DFT results

RbAuH2 [I4/mcm] | r²SCAN + spin-orbit coupling | E$_g$ (r2SCAN+SOC) 1.69 eV
RbNa$_6$BiO$_6$ [R$\bar{3}$m] | r²SCAN + spin-orbit coupling | E$_g$ (r2SCAN+SOC) 1.72 eV
ZnBeS$_2$ [P$\bar{4}$m2] | r²SCAN + spin-orbit coupling | E$_g$ (r2SCAN+SOC) 3.49 eV
LaYO$_3$ (lanthanum yttriate) [C2] | r²SCAN + spin-orbit coupling | E$_g$ (r2SCAN+SOC) 3.78 eV
C$_9$H$_9$N$_3$O$_5$ [P2$_1$] | r²SCAN + spin-orbit coupling | E$_g$ (r2SCAN+SOC) 2.36 eV
KBiP2S7 [No. 14] | r²SCAN + spin-orbit coupling | E$_g$ (r2SCAN+SOC) 2.02 eV
CsAg$_3$Cl$_4$ [Cmmm] | r²SCAN + spin-orbit coupling | E$_g$ (r2SCAN+SOC) 1.34 eV
C$_6$H$_2$N$_6$O$_2$ [P2$_1$/c] | r²SCAN + spin-orbit coupling | E$_g$ (r2SCAN+SOC) 2.81 eV
C10H8I2N2Pd [C2/c] | r²SCAN + spin-orbit coupling | E$_g$ (r2SCAN+SOC) 1.69 eV
Rb$_2$Ca$_2$AsP [P4mm] | r²SCAN + spin-orbit coupling | E$_g$ (r2SCAN+SOC) 2.01 eV
Rb$_2$GeOSeS [C2/m] | r²SCAN + spin-orbit coupling | E$_g$ (r2SCAN+SOC) 2.94 eV
Ba$_3$CaBi$_2$O$_9$ [P$\bar{3}$m1] | r²SCAN + spin-orbit coupling | E$_g$ (r2SCAN+SOC) 0.54 eV
BaAsN [P-6m2] | r²SCAN + spin-orbit coupling | E$_g$ (r2SCAN+SOC) 0.00 eV
orthorhombic BaBr2 [Pnma] | r²SCAN + spin-orbit coupling | E$_g$ (r2SCAN+SOC) 4.56 eV
C$_{14}$H$_7$ClN$_4$O$_5$ [P$\bar{1}$] | r²SCAN + spin-orbit coupling | E$_g$ (r2SCAN+SOC) 2.47 eV
KICl$_4$ (potassium tetrachloroiodate(III)) [I4/mcm] | r²SCAN + spin-orbit coupling | E$_g$ (r2SCAN+SOC) 2.50 eV